Calculated properties

Formula, Case, Theory, Hirshfeld atomic charge of Mg [e], Hirshfeld atomic charge of Cl [e], net Hirshfeld charge on the methoxide ligand [e], Integrated spin density on the Mg atom (Hirshfeld partitioning), Integrated spin density on the Cl atom (Hirshfeld partitioning), Hirshfeld spin population on the methoxo ligand
gaseous MgCl(OMe)⁻, "doublet, anion of: chloro(methoxo)magnesium", ωB97X-D3(BJ), 0.06, -0.51, -0.55, 0.91, 0.05, 0.04